sulvanite Cu3VS4 in P-43m by r2SCAN => G 28 GPa, Young's modulus of elasticity 70 GPa
Magnéli phase V$_{5}$O$_{9}$ by HSE06 => calculated direct gap E$_{g}$^dir 1.58 eV, crystallographic density D$_{x}$ 4.67 g/cm³, decomposition energy (negative if stable) 12 meV per atom [measured: band gap 0.2 eV]
TiNb3O6 in R-3, ion: Li, by: interstitial, directions: 1 by a learned potential (on structures that it relaxed and DFT didn't) => E$_{m}$ (Li_i, lowest-barrier path, MLIP) 0.74 eV
triclinic Gd(C$_{6}$H$_{4}$O$_{3}$N)(SO$_{4}$)·2H$_{2}$O in P-1 by r2SCAN+rVV10 => ΔH$_{f}$ -1.1 eV/atom
NdFeO3 in Pnma by the RPA on the spins' coupling (on r2SCAN+U's orbitals) => energy of antiparallel relative to parallel spins in the random phase approximation -191 meV per magnetic atom, single-anion-mediated magnetic coupling from the RPA -31.9 meV
tetragonal Ag2 Cd1 Si1 Te4 in I-42m by GW (G₀W₀@r2SCAN) => calculated band gap 1.2 eV
trigonal Cl2 Sr2 Te1 in P-3m1 by r2SCAN => volume per atom 32 Å^3/atom
orthorhombic Li1 O3 Sc2 in Cmmm by derived from r2SCAN and from the RPA on formation and cohesion (on r2SCAN's orbitals) => abs(ΔE$_{f}$(RPA) − ΔE$_{f}$(DFT)) 0.02 eV/atom
orthorhombic Ba1 F5 Ga1 in P2$_{1}$2$_{1}$2$_{1}$ by derived from G₀W₀@HSE06 => ΔE$_{g}$ (G₀W₀ − HSE06) 2.78 eV
CsAg2Cl3 in Immm by r2SCAN+rVV10 => calculated band gap 2.0 eV
Ag2PdO2 in Immm by HSEsol => calculated band gap 1.0 eV
orthorhombic Al1 Hf3 N1 in Cmcm by r2SCAN => volume per atom 17 Å^3/atom
Sc4Ir7Si6 in Im-3m by isotropic Eliashberg theory in r2SCAN => superconducting critical temperature T$_{c}$ (isotropic Migdal–Eliashberg, r2SCAN) 0.0 K
cubic Fe4 Hf1 Mn1 in F-43m, (210) surface by r2SCAN => surface formation energy 2.4 J/m^2
tetragonal Ga5 Ti4 Zn1 in P4/m by r2SCAN => crystallographic density D$_{x}$ 6.51 g/cm³, decomposition energy (negative if stable) 24 meV per atom, cohesive energy per atom 3.91 eV/atom, density of states at the Fermi level 0.53 per eV per atom
monoclinic As2 La1 in P2$_{1}$/c by the RPA on a reaction (on r2SCAN's orbitals) => energy required to release solid arsenic (RPA) 0.10 eV per As atom
tetragonal Fe1 Ge2 in I4/mcm by PBEsol+DMFT at 600 K with a fixed double counting => magnetic-ion PDOS normalized to the total DOS at the poorer DMFT gap edge (0 when the gap is absent or determined by a wide band) 0.00 %, mean long-time local moment on iron in dynamical mean-field theory 0.93 μB
cubic Ca1 Rh4 Y1 in F-43m by r2SCAN => net magnetic moment μ 0.0 μ_B/atom
monoclinic Ba1 Cl5 Gd1 in C2/c by r2SCAN+rVV10 (remark: the magnetic order is undecided) => net magnetic moment μ 1.0 μ_B/atom
monoclinic NiWO$_{4}$ by derived from the RPA on the spins' coupling (on r2SCAN+U's orbitals) => ΔE$_{RPA}$ = E(FM) − E(lowest antiparallel order) 7 meV per magnetic atom
tetragonal Cl1 Cs2 N3 in P4/mbm, (112) surface by r2SCAN+rVV10 => surface formation energy 0.2 J/m^2
Fe6Si2B in P-62m by r2SCAN => volume per atom 11 Å^3/atom
triclinic As3 Ca1 in P-1 by r2SCAN+rVV10 => crystallographic density D$_{x}$ 4.80 g/cm³, decomposition energy (negative if stable) -31 meV per atom, cohesive energy per atom 3.54 eV/atom, density of states at the Fermi level 0.02 per eV per atom [measured: density 4.78 g/cm³ (CaP3 type, X-ray density, X-ray diffraction)]
orthorhombic Ni1 O8 Sr4 Ta1 in Cmmm by r2SCAN+U => crystallographic density D$_{x}$ 6.18 g/cm³, decomposition energy (negative if stable) -13 meV per atom